| compound | symmetry | method | remark | result |
|---|---|---|---|---|
| BaMg5Hg2 | Immm | DFT (PBEsol) | - | N(E) within ~0.2 eV of EF 0.520 states/eV per atom |
| BaAl₂HfO₆ | I-42m | MACE-MPA-0 (machine-learned potential) | without LO-TO splitting | highest Γ-point phonon frequency 680 1/cm |